Simulation summary

## trigonal GaEuSiH (space group P3m1, trigonal)
r2SCAN results
particle elongation (Gibbs–Wulff construction): 1
flatness of the equilibrium crystal shape: 1.18
weighted surface energy of the Wulff shape: 0.95 J m-2
E_f of a 5 nm nanoparticle: -0.419 eV/atom
sphericity of the Wulff shape: 0.95
{0001} Wulff area fraction: 17 %

## tetragonal Ni2MgAc2 (space group P4/mbm, tetragonal), (201)-oriented surface
RPBE results
RPBE-calculated hydrogen adsorption energy ΔE_H*: -0.32 eV

## PbFCl-type CaHBr
r2SCAN+rVV10 results
crystallographic density D_x: 3.47 g/cm^3
E_compound − E_competing phases: -42 meV/atom
expt.: density 3.38 g/cm³ (PbClF type, 298 K)

## ZnSbO2Br (space group P4mm), orbitals: Br O Sb Zn
r2SCAN+D4 results
Br s contribution to the DOS at the Fermi level of the freestanding layer: 0.0 %
Br p-orbital character of the states at E_F in the freestanding monolayer: 83 %
O s contribution to the DOS at the Fermi level of the freestanding layer: 2 %
O p-orbital character of the states at E_F in the freestanding monolayer: 1 %
Sb s contribution to the DOS at the Fermi level of the freestanding layer: 2 %
Sb p-orbital character of the states at E_F in the freestanding monolayer: 10 %

## ZnSnAs2P12 (space group Pnma), anion: P
r2SCAN results
hydrolysis reaction energy ΔE for PH3 generation: -0.53 eV per H₂O

## trigonal CaLi2O2 (space group P-3m1, trigonal), gap: G0W0, wavelength: 193, thickness: 500
r2SCAN results
calculated Kane energy E_P of the lowest direct interband transition: 5.31 eV

## SnO:K (N_K = 10^17 cm⁻³, T_growth = 400 °C, anion share = 1)
VASP (PBEsol with hybrid band edges) results
remark: in holes, at the solubility limit
log10 of the doping limit in cm⁻³: 17.16

## Ge:As (60 nm, [As] = 1×10²⁰ cm⁻³) on Ge:Ga ([Ga] = 1×10¹⁶ cm⁻³) after a 800 °C/0.06 s anneal
VASP (LDA) results
active dopant concentration at zero depth: 5.68 10¹⁹ cm⁻³

## Mg2(acetylenedicarboxylate)₂(dabco)
r2SCAN-D4 results
NF3 binding strength: 20.1 kJ/mol
mass per unit volume: 0.768 g/cm^3
largest cavity diameter: 6.83 Å
maximum diameter of a sphere that can diffuse through: 5.8 Å

## Zn ZIF with CH3 at position 2 and N at 4 and 5
Our DFT code (PBE-D3) results
bulk modulus under hydrostatic strain: 10.3 GPa
ε(0): 2.41
mass per unit volume: 0.934 g/cm^3

## LaPdGe (space group I41md)
r2SCAN results
net spin moment: 0.00 μ_B/atom

## 4H-SiC crystal grown in hydrogen (10^−1 bar, 1500 °C, anion share 0.9) with Al incorporated at 10^17.8 cm⁻³ and then heat-treated at 1200 °C
HSE06 defect energies in mass action results
remark: hydrogen from H2 or its compound with the anion, whichever gives it the lower chemical potential; an upper limit
log10(compensating charge concentration [cm^-3]): 12

## Pt3Sn/Ru(0001) (ε = +2%, T = 200 °C)
RPBE energies in a Boltzmann average over cells with 0 to 3 CO results
θ(CO): 0.00 ML

## hexagonal Ru2La3Ca (space group P6/mmm, hexagonal)
r2SCAN results
ΔH_f: -0.12 eV/atom

## tetragonal BePtCa (space group I4_1md, tetragonal), (103)-oriented surface
r2SCAN+rVV10 results
surface formation energy: 1.27 J m-2

## tetragonal SnInF3 (space group P4/nmm, tetragonal)
r2SCAN results
m_h* along the heaviest direction: 3.58 m0
splitting between the top two valence bands at the VBM: 0.00 eV
minimum CB to CB+1 separation ΔE_min around the CBM: 0.00 eV
minimum splitting between the top two valence bands near the VBM: 0.00 eV
absolute CBM offset between spin channels: 0.00 eV
magnitude of the exchange splitting of the valence band edge: 0.00 eV

## Sc4O5S (space group P-3m1)
r2SCAN results
ΔH_f: -3.52 eV/atom

## orthorhombic HfSiTe (space group Cmcm, orthorhombic)
PBE results
crystallographic density D_x: 7.34 g/cm^3
E_compound − E_competing phases: -16 meV/atom
cohesive energy (E_coh): 5.17 eV/atom
electronic density of states at the Fermi level N(E_F): 0.23 per eV per atom
expt.: HfSiTe (P4/nmm): density 8.47 g/cm³ (calculated from lattice parameters)

## orthorhombic AlNi2Gd2 (space group Immm, orthorhombic), H interstitial
r2SCAN results
H binding energy (one added atom): 0.47 eV
ΔV_rel(H_i): 3.1 Å^3
net cell magnetic moment change ΔM for one added H atom: -0.03 Bohr magnetons

## Ho2IrPt (space group P4/mmm)
PBEsol results
ΔH_f: -1.02 eV/atom

## monoclinic LuNa3I6 (space group C2, monoclinic)
r2SCAN+rVV10 results
net spin moment: 0.00 μ_B/atom

## MoC/HfO2/SiO2 interface model with HfO2 and SiO2 thicknesses of 1.8 and 0.7 nm, 1 Al in its cap plane and 2 N in its oxygen plane
PBEsol interface lineup with HSE06 oxide band edges results
effective work function (EWF): 4.26 eV

## aluminum-doped 4H-SiC with a doping concentration of 10^19.4 cm⁻³, grown at 1700 °C, an anion share of 0.9 and a hydrogen pressure of 10^−1 bar
VASP (PBEsol with hybrid band edges) results
remark: hydrogen from H2 or its compound with the anion, whichever gives it the lower chemical potential
log10 of the hole concentration in cm⁻³: 16.96
log10(compensating charge concentration [cm^-3]): 16.48
supersaturation (μ − μ_sat): -0.146 eV

## BaRh2 (space group Imma)
r2SCAN results
net spin moment: 0.45 μ_B/atom

## tetragonal Ga5CuSe8 (space group P-42m, tetragonal), (001)-oriented surface
the study of adsorption in HSE06+D4 (starting from r2SCAN+rVV10's structures) results
adsorption energy E_ads of CO calculated using HSE06 with the D4 dispersion correction: -0.68 eV

## rhombohedral Al3CoO6 (space group R3, rhombohedral)
r2SCAN results
shear modulus: 164 GPa
elastic modulus (E): 405 GPa

## monoclinic Mo2SbSe2 (space group P2_1/m, monoclinic)
r2SCAN results
crystallographic density D_x: 7.72 g/cm^3
E_compound − E_competing phases: 46 meV/atom
cohesive energy (E_coh): 4.19 eV/atom
electronic density of states at the Fermi level N(E_F): 0.42 per eV per atom

## rhombohedral LiSbTeO6 (space group R3, rhombohedral), (11-26)-oriented surface
band alignment in G0W0 (on r2SCAN's bands) results
IP (G0W0): 9.07 eV
electron affinity χ of the lowest-energy surface from G_0W_0: 5.19 eV

## tetragonal Hg4SF6 (space group P4_2/nmc, tetragonal)
r2SCAN results
volume: 16.7 Å^3/atom

## GaP doped to 10^16.8 cm⁻³ with zinc, grown at 850 °C in 10^−2 bar of hydrogen with the anion chemical potential a fraction 0.25 of the way from the anion-poor to the anion-rich limit, and subsequently annealed at 500 °C
VASP (PBEsol with hybrid band edges) results
log10 of the hole concentration in cm⁻³: 16.78
solid solubility as log10(atoms/cm³): 19.10
supersaturation (μ − μ_sat): -0.946 eV

## hexagonal BaNaSb (space group P-62m, hexagonal), H interstitial
r2SCAN, against HSE06's band edges results
depth of the donor charge transition level from the CBM: 0.81 eV
acceptor level of interstitial hydrogen above the valence-band maximum: 0.56 eV
depth of the deepest CTL from the closest band edge: 0.56 eV

## cubic perovskite HgRbF3
r2SCAN results
ΔH_f: -2.16 eV/atom